HfO2 film on the Si(001) substrate, O atom (bonded to 2 Si at 1.72 to 1.77 Å and 1 Hf at 2.49 Å; 2.3 Å from the defect's centre; 0.6 Å into the amorphous HfO2 from the interface) at an O vacancy (charge 0; 1.0 Å into the amorphous HfO2 from the interface) in a stack; r²SCAN ΔSCF on HSE06 geometries (remark: atoms' shifts narrowly missed their lab check; one small model of the interface); O 1s core-level shift relative to the same atom in the defect-free structure: -0.08 eV
W(110) with half a monolayer of O adsorbed at three-fold hollows in a (2×1) pattern, O atom (in ClMoO2; bonded to Mo, and to 3 W of the surface) of reacted MoO2Cl2 (split into ClMoO2 (on W) and Cl (on W)), adsorbed at a surface density of 0.88 × 10¹⁴ per cm²; RPBE ΔSCF on r²SCAN+rVV10 geometries (remark: not checked against measurements; other products may be lower); O 1s binding energy shift relative to O bonded to Mo in gas-phase MoO2Cl2 (work function of the adsorbate-free surface added): -2.57 eV
amorphous HfO2 on monolayer WS2, O atom (bonded to 2 Hf at 1.97 to 1.98 Å with an angle of 102°; 0.0 Å from the defect's centre; 1.2 Å into the amorphous HfO2 from the interface) at an O dangling bond (backed by two Hf) (charge -1; 1.2 Å into the amorphous HfO2 from the interface) in a stack; r²SCAN ΔSCF on HSE06+D3(BJ) geometries (remark: atoms' shifts narrowly missed their lab check; one small model of the interface); O 1s BE shift (reference: mean peak position inside the amorphous HfO2, defect absent): -1.56 eV
clean Si(111)-(2×2) adatom–rest-atom surface, O atom (in C2H4O2; bonded to H and C) of reacted acetic acid (inserted into a surface Si-Si bond), adsorbed at a surface density of 0.65 × 10¹⁴ per cm²; r²SCAN ΔSCF on r²SCAN+rVV10 geometries (remark: not checked against measurements; the real surface's full reconstruction is left out; other products may be lower); XPS chemical shift of O 1s vs. O bonded to H and C in the free AcOH molecule: -3.49 eV; O 1s CLS, initial-state component, relative to O bonded to H and C in AcOH(g): -0.79 eV; final-state term of the O 1s core-level binding energy shift relative to the free AcOH molecule, O bonded to H and C: -2.70 eV
a-In–Ga–Zn–O with cation ratio In:Ga:Zn = 1:3:6, O atom (neighbours Ga at 1.86 Å (which has 4 O), Ga at 1.89 Å (4 O), In at 2.17 Å (7 O); 3.36 Å from the defect) at an O vacancy (charge +2; the missing O was bonded to 1 Ga and 2 Zn; nearest metals Zn at 2.3 Å, Zn at 2.4 Å, Zn at 2.9 Å, Ga at 3.0 Å and Ga at 3.1 Å); LAK ΔSCF on r²SCAN geometries (remark: not checked against measurements; a learned potential made the glass; includes a lasting rearrangement of the glass; without the cell's charged background, about 0.2 eV higher per unit of positive charge); ΔBE(O 1s) relative to the O mean in the defect-free film: 0.62 eV
a-GaZnO (Ga:Zn = 5:1), hydroxyl's O at interstitial H (charge +1); HSE06 ΔSCF on r²SCAN geometries (remark: a learned potential made the glass; without the cell's charged background, about 0.2 eV higher per unit of positive charge; some sites include a lasting rearrangement of the glass); O 1s XPS binding-energy shift from the element's mean in the defect-free film (33-site average): 1.44 eV; ΔBE(O 1s) relative to the O mean in the defect-free film (min of 33 sites): 0.62 eV; maximum ΔEB(O 1s) over 33 sites, referenced to the mean for O in the defect-free film: 2.47 eV; O 1s BE shift vs. the defect-free film's O mean (average of the 24 sites with 2 Ga as bonded neighbors): 1.50 eV; O 1s core-level binding energy shift relative to the O average in the defect-free film, averaged over the 3 sites bonded to 2 Ga and 1 Zn: 1.31 eV; O 1s core-level binding energy shift relative to the O average in the defect-free film, averaged over the 4 sites bonded to 1 Ga and 1 Zn: 1.18 eV
HfO2/SiO2 on Si0.75Ge0.25(001) strained to Si, O atom (bonded to 2 Si at 1.61 to 1.65 Å with an angle of 143°; 4.2 Å from the defect's centre; 0.6 Å into the amorphous SiO2 from the Si0.75Ge0.25/SiO2 interface at the channel's upper face) at a Si vacancy with added H (charge -1; 2.6 Å into the Si0.75Ge0.25 from the Si0.75Ge0.25/SiO2 interface at the channel's upper face) in a stack; HSE06 ΔSCF (remark: atoms' shifts narrowly missed their lab check; one small model of the interface; the alloy is an ordered stand-in); O 1s BE shift vs. the mean BE inside defect-free a-SiO2 on the channel's top surface: -0.89 eV
a-InZnO (In:Zn = 2:1), O atom (neighbours In at 2.04 Å (which has 5 O), In at 2.15 Å (4 O), In at 2.18 Å (5 O); 3.32 Å from the defect) at an O vacancy holding one H (charge -1; as H on metal; the missing O was bonded to 3 In and 1 Zn; nearest metals In at 1.9 Å, In at 2.1 Å, In at 2.6 Å, Zn at 2.7 Å and In at 2.9 Å); LAK ΔSCF on r²SCAN geometries (remark: not checked against measurements; a learned potential made the glass; it may ionize in a larger cell; metals trap two of the electrons, and in HSE06 such forms are almost never as stable as charge +1; without the cell's charged background, about 0.2 eV higher per unit of positive charge); ΔBE(O 1s) relative to the O mean in the defect-free film: -0.55 eV
amorphous Al2O3 with a surface OH density of 7.2 nm⁻², O atom (bonded to H and C; accepting an H bond from O, donating 2 H bonds to O) of intact adsorbed 2,2,6,6-tetramethyl-3,5-heptanedione (enol), adsorbed at a surface density of 0.45 × 10¹⁴ per cm²; r²SCAN ΔSCF on r²SCAN+rVV10 geometries (remark: not checked against measurements; one small patch, and a learned potential made the glass; the surface is metastable, as it has a lower form); core-level O 1s binding-energy shift (relative to O bonded to H and C in gaseous Hthd): 0.61 eV; initial-state part of the O 1s shift (relative to O bonded to H and C in gaseous Hthd): 1.44 eV; final-state (screening) part of the O 1s shift (relative to O bonded to H and C in gaseous Hthd): -0.83 eV
cubic yttrium oxide [Ia-3], Ca-on-Y substitution adjacent to a F-on-O substitution, charge 0, on the Y site with 6 O at 2.28 Å, atom: O with 3 Y at 2.22 to 2.30 Å and 1 Ca at 2.35 Å, 2.3 Å from the defect; r²SCAN ΔSCF (remark: such values missed their lab check); O 1s BE shift vs. pristine crystal: -0.29 eV; initial-state contribution to the O 1s core-level shift relative to the perfect crystal: -0.30 eV; screening contribution to the O 1s binding-energy shift with respect to the pristine crystal: 0.01 eV
amorphous Al2O3 capacitor with TaN(001) electrodes, O atom (bonded to 2 Al at 1.80 to 1.95 Å and 1 Ta at 2.12 Å; 1.9 Å into the amorphous Al2O3 from the electrode's outer plane) in a stack; LAK ΔSCF on r²SCAN geometries (remark: atoms' shifts narrowly missed their lab check; one small model of the interface; the stack has a lower, rebuilt form; the shift's zero is unsure by a few tenths of an eV); O 1s core-level shift with respect to the mean binding energy in a-Al2O3 3–5.5 Å from the metal: -1.17 eV
a-In–Ga–Zn–O with cation ratio In:Ga:Zn = 1:1:4, O atom (neighbours Zn at 1.93 Å (which has 4 O), Zn at 1.98 Å (4 O), Zn at 1.99 Å (4 O), In at 2.39 Å (5 O); 2.51 Å from the defect) at interstitial H (charge -1; as H on metal; nearest metals In at 1.8 Å, In at 2.1 Å, Zn at 2.2 Å, Zn at 2.4 Å and Zn at 3.2 Å); LAK ΔSCF on r²SCAN geometries (remark: not checked against measurements; a learned potential made the glass; usually not the lowest form at this charge; without the cell's charged background, about 0.2 eV higher per unit of positive charge); ΔBE(O 1s) relative to the O mean in the defect-free film: -0.44 eV
amorphous Al2O3 on amorphous SiO2, O atom (bonded to 2 Si at 1.60 to 1.61 Å with an angle of 150°; 2.4 Å from the defect's centre; 6.4 Å into the amorphous SiO2 from the other interface) at an O vacancy (charge 0; 5.9 Å into the amorphous SiO2 from the interface) in a stack; HSE06 ΔSCF (remark: atoms' shifts narrowly missed their lab check; one small model of the interface); O 1s core-level shift relative to the same atom in the defect-free structure: -0.28 eV
Hf0.5Zr0.5O2/SiO2/Si(001), O atom (bonded to 3 Zr at 2.06 to 2.35 Å; 2.5 Å from the defect's centre; 3.8 Å into the amorphous Hf0.5Zr0.5O2 from the SiO2/Hf0.5Zr0.5O2 interface nearest the channel's lower face) at an O vacancy (charge +2; 2.8 Å into the amorphous Hf0.5Zr0.5O2 from the SiO2/Hf0.5Zr0.5O2 interface nearest the channel's lower face) in a stack; PBEsol ΔSCF on HSE06 geometries (remark: atoms' shifts narrowly missed their lab check; one small model of the interface; atoms move off their sites; the defect has rebonded away from its first site; a final state kept from drawing electrons into an empty level; includes this model's interface dipole); O 1s BE shift vs. the mean BE inside defect-free a-SiO2 on the channel's top surface: -1.42 eV; initial-state contribution to the O 1s core-level shift, referenced to the mean line in the defect-free amorphous SiO2 on the channel's upper face: 0.13 eV; final-state effect on the O 1s core-level shift relative to the mean O 1s line of pristine amorphous SiO2 on the channel's upper face: -1.55 eV
hydroxylated monoclinic HfO2(001), with 7.6 bridging OH per nm², O atom (in C9H21O3Ti; bonded to C and Ti, and to Hf of the surface) of the adsorbed product of the step O-H* + Ti(OiPr)4 → O-Ti(OiPr)3* + iPrOH, coverage 0.95 per nm²; PBEsol ΔSCF on r²SCAN+rVV10 geometries (remark: not checked against measurements; the product may have lower forms); O 1s core-level shift (CLS) vs. O bonded to C and Ti in gas-phase Ti(OiPr)4: -0.03 eV
bare monoclinic-phase ZrO2 (-111) substrate, O atom (in C3H9OSi; bonded to Si, and to Zr of the surface) of reacted SiMe3(OH) (split into C3H9OSi (on Zr) and H (on O)), adsorbed at a surface density of 0.75 × 10¹⁴ per cm²; r²SCAN ΔSCF on r²SCAN+rVV10 geometries (remark: not checked against measurements; other products may be lower); core-level O 1s binding-energy shift (relative to O bonded to H and Si in gaseous SiMe3(OH)): -2.99 eV; initial-state part of the O 1s shift (relative to O bonded to H and Si in gaseous SiMe3(OH)): -0.41 eV; final-state (screening) part of the O 1s shift (relative to O bonded to H and Si in gaseous SiMe3(OH)): -2.58 eV
non-crystalline ZrO2 layer over a non-crystalline Al2O3 underlayer, O atom (bonded to 3 Al at 1.73 to 1.87 Å; 2.7 Å from the defect's centre; 5.7 Å into the amorphous Al2O3 from the interface) at an O vacancy (charge 0; 4.2 Å into the amorphous Al2O3 from the interface) in a stack; r²SCAN ΔSCF on HSE06 geometries (remark: atoms' shifts narrowly missed their lab check; one small model of the interface; includes this model's interface dipole); O 1s BE shift (reference: mean peak position inside the amorphous ZrO2, defect absent): 0.71 eV
a-In–Ga–Zn–O with cation ratio In:Ga:Zn = 1:2:1, O atom (of a hydroxyl; neighbours Ga at 1.88 Å (which has 4 O), Ga at 2.04 Å (3 O); H at 0.972 Å; 0.97 Å from the defect) at interstitial H (charge -1; as a hydroxyl; nearest metals Ga at 2.4 Å, Ga at 2.5 Å, In at 3.1 Å, Ga at 3.3 Å and Ga at 3.3 Å); r²SCAN ΔSCF (remark: a learned potential made the glass; metals trap two of the electrons, and in HSE06 such forms are almost never as stable as charge +1; includes a lasting rearrangement of the glass; without the cell's charged background, about 0.2 eV higher per unit of positive charge); ΔBE(O 1s) relative to the O mean in the defect-free film: 1.87 eV
cubic scandium oxide [Ia-3], F-on-O substitution adjacent to an O monovacancy, charge -1, atom: O with 4 Sc at 2.03 to 2.12 Å, 4.6 Å from the defect; HSE06 ΔSCF on r²SCAN geometries (remark: such values missed their lab check); O 1s BE shift vs. pristine crystal: -0.54 eV
a-In–Ga–Zn–O with cation ratio In:Ga:Zn = 2:1:3, O atom (neighbours Zn at 1.88 Å (which has 4 O), Zn at 1.90 Å (4 O), In at 2.15 Å (5 O); 3.49 Å from the defect) at an O vacancy holding one H (charge -1; as H on metal; the missing O was bonded to 3 In and 1 Zn; nearest metals In at 2.0 Å, Zn at 2.4 Å, In at 2.4 Å, In at 2.5 Å and Zn at 2.9 Å); HSE06 ΔSCF on r²SCAN geometries (remark: not checked against measurements; a learned potential made the glass; metals trap two of the electrons, and in HSE06 such forms are almost never as stable as charge +1; includes a lasting rearrangement of the glass; without the cell's charged background, about 0.2 eV higher per unit of positive charge); ΔBE(O 1s) relative to the O mean in the defect-free film: -0.45 eV
amorphous phase of InGaZnO4 (270 K/ps quench), O atom (neighbours Zn at 2.03 Å (which has 5 O), In at 2.05 Å (6 O), In at 2.14 Å (4 O); 3.57 Å from the defect) at an O vacancy with one H 3.0 Å away (charge -1; as H on metal; the missing O was bonded to 1 In, 1 Ga and 1 Zn; the metals nearest to the vacant site are Zn at 1.6 Å, In at 2.0 Å, Ga at 2.5 Å, Zn at 3.1 Å and Zn at 3.5 Å); HSE06 ΔSCF on r²SCAN geometries (remark: not checked against measurements; a learned potential made the glass; it may ionize in a larger cell; metals trap two of the electrons, and in HSE06 such forms are almost never as stable as charge +1; includes a lasting rearrangement of the glass; without the cell's charged background, about 0.2 eV higher per unit of positive charge); ΔBE(O 1s) relative to the O mean in the defect-free film: -1.59 eV
a-GaZnO (Ga:Zn = 2:1), O atom (of a hydroxyl; neighbours Ga at 1.93 Å (which has 5 O), Ga at 2.09 Å (4 O); H at 0.973 Å; 0.97 Å from the defect) at interstitial H (charge -1; as a hydroxyl; nearest metals Ga at 2.4 Å, Ga at 2.5 Å, Ga at 2.6 Å, Ga at 2.8 Å and Zn at 3.0 Å); LAK ΔSCF on r²SCAN geometries (remark: a learned potential made the glass; metals trap two of the electrons; includes a lasting rearrangement of the glass; without the cell's charged background, about 0.2 eV higher per unit of positive charge); ΔBE(O 1s) relative to the O mean in the defect-free film: 0.48 eV
bare GaAs(110), O atom (bonded to Ga and As of the surface; accepting an H bond from O) of reacted H2O2 (split into H2O (on Ga) and O (on As and Ga)), coverage 0.74 per nm²; HSE06 ΔSCF on r²SCAN+rVV10 geometries (remark: not checked against measurements; other products may be lower); O 1s XPS chemical shift vs. O bonded to both H and O in the free H2O2 molecule: -5.81 eV
amorphous-phase In2O3, O atom (neighbours In at 2.11 Å (which has 6 O), In at 2.21 Å (5 O), In at 2.29 Å (5 O), In at 2.38 Å (4 O); 2.97 Å from the defect) at an O vacancy holding one H (charge -1; as H on metal; the missing O was bonded to 4 In; nearest metals In at 1.9 Å, In at 2.2 Å, In at 2.4 Å, In at 2.4 Å and In at 3.4 Å); HSE06 ΔSCF on r²SCAN geometries (remark: not checked against measurements; a learned potential made the glass; it may ionize in a larger cell; metals trap two of the electrons, and in HSE06 such forms are almost never as stable as charge +1; includes a lasting rearrangement of the glass; without the cell's charged background, about 0.2 eV higher per unit of positive charge); ΔBE(O 1s) relative to the O mean in the defect-free film: -0.28 eV